Simulation summary

TiAl2 in #139 by r2SCAN meta-GGA -> resistivity–mean free path product in the basal plane 11.54 10⁻¹⁶ Ω m², out-of-plane (c-axis) ρλ product 15.48 10⁻¹⁶ Ω m²